Simulation summary

Mo(110) (clean surface), surface Mo atom (bonded to H and 10 Mo, and to 2 C of the adsorbate; 0.2 Å above the adsorbate-free surface's top heavy atom) beside intact adsorbed (benzene)(1,3-cyclohexadiene)ruthenium, surface coverage 0.89 nm⁻² | r2SCAN+rVV10 (remark: partly dissociated, with a bond stretched by over 18%) | d(Mo–H) 2.01 Å | minimum bond distance r$_{min}$(Mo–Mo) 2.70 Å | Mo-Mo bond length (max) 3.24 Å | distance from Mo to the nearest C atom of the adsorbate 2.19 Å | d$_{max}$(Mo–C_ads) 2.48 Å